Computed values

2H-VS2 (space group P63/mmc) / rev-vdW-DF2 / net spin moment 0.25 μB per atom
TbHO₂ (space group P2₁/m) / PBEsol+SOC / net spin moment 1.48 μB per atom
YbNiC₂ (space group Amm2) / DFT (PBEsol) / net spin moment 0.03 μB per atom
double perovskite Sr₂CoOsO₆ (100) (space group I4/m), 8.2 Å film / SOGGA / net spin moment 0.36 μB per atom
VAsTe (space group Immm) / HSE06 hybrid DFT / net spin moment 0.37 μB per atom
double perovskite Sr₂CuWO₆ (100), 10.7 Å film / HSE06 hybrid DFT / net spin moment 0.10 μB per atom
Mn2Co2SiGe (space group P-6m2), (11-20) surface, 7.9 Å film / DFT (PBEsol) / net spin moment 1.03 μB per atom
Mn₈N (111) (space group Fm-3m), 8.2 Å film / DFT (PBEsol) (remark: doubtful) / net spin moment 0.40 μB per atom
BaIrPtS₅O (space group P1) / DFT-LDA / net spin moment 0.03 μB per atom
KGdPdO₃ (space group C2/m) / r2SCAN meta-GGA / net spin moment 1.17 μB per atom
MnRu₂As (space group Fm-3m) / WC / net spin moment 0.99 μB per atom
Co₄PdNi (space group Amm2) / DFT (PBEsol) / net spin moment 1.28 μB per atom
KCrO₂ (space group P6₃/mmc) / DFT (PBEsol) (remark: not the ground state) / net spin moment 0.75 μB per atom
RhPt₂Zn (10-10) (space group R-3m), 7.9 Å film / DFT (PBEsol) (remark: doubtful) / net spin moment 0.00 μB per atom
FeRh₂In (110) (space group Fm-3m), 4.4 Å film / HSE12s / net spin moment 1.27 μB per atom
CoPdZn₂ (110) (space group P4/mmm), 8.2 Å film / GAM / net spin moment 0.36 μB per atom
FeB₄ (10-10) (space group P6₃/mmc), 7.4 Å film / HSE06 hybrid DFT / net spin moment 0.25 μB per atom
Co₂AuCuN (space group P4/mmm) / DFT-LDA / net spin moment 0.40 μB per atom
Ir₅Co₄ (100) (space group I4/mmm), 7.8 Å film / DFT (PBEsol) (remark: not the ground state) / net spin moment 0.75 μB per atom
1T-VBr₂, nanosheet, 1 layer / HSE06+D3 (remark: not the ground state) / net spin moment 1.00 μB per atom
ZrV₂SnSe₈ (space group C2), nanosheet, 2 layers / HSE06+D3(BJ) / net spin moment 0.17 μB per atom
Mg₄Sc₅Ni (110) (space group P4/mmm), 9.0 Å film / r2SCAN meta-GGA / net spin moment 0.24 μB per atom
VOF (100) (space group P4₁2₁2), 9.2 Å film / HISS / net spin moment 0.67 μB per atom
MnAuO3 (space group P21/m), (100) surface, 17.8 Å film / DFT (PBEsol) (remark: not the ground state) / net spin moment 0.70 μB per atom
Hf₂Zr₂V₃Fe₃W₂ (space group R3m) / DFT (PBEsol) / net spin moment 0.19 μB per atom
YFeGe (100) (space group I4/mmm), 4.0 Å film / r2SCAN meta-GGA / net spin moment 0.77 μB per atom
Y₃Mn₄Sn₄ (space group Immm) / r2SCAN meta-GGA / net spin moment 1.44 μB per atom
TlMnAsI6 (space group P312), (11-20) surface, 7.3 Å film / DFT (PBEsol) / net spin moment 0.56 μB per atom
BaCaCo₅Ge₄ (space group Cm) / GAM / net spin moment 0.16 μB per atom
Zr₂FeIn (space group P4/mmm) / r2SCAN meta-GGA (remark: doubtful: it relaxed to a cell whose proportions differ from the given one's by over 8%) / net spin moment 0.23 μB per atom
Hf₂Co₄Ga₃ (110) (space group C2/m), 11.1 Å film / DFT (PBEsol) / net spin moment 0.01 μB per atom
Fe4Zn3, (001) film, about 10 Å thick ({100} on the underlying cubic axes), with In for the outermost Zn / r2SCAN meta-GGA / net spin moment 1.49 μB per atom